DFT results

(010)-oriented Mo3WNb2 surface in No. 65, 6.7 Å thick by r²SCAN+SOC -> calculated band gap 0.00 eV
ZnSiO3 in No. 72, tellurium at the silicon position (TeSi), on 1 of 8 sublattice sites by DSH -> calculated largest gap near EF 7.283 eV, calculated energy gap between occupied and unoccupied states 7.283 eV